cubic ZnS by PET-OMat-S+D3(BJ) (machine-learned potential) -> energy relative to the P63mc (form 1) structure -0.96 meV/atom
21R-SiC by Tersoff (force field) -> energy relative to the P63mc (form 1) structure 0.00 meV/atom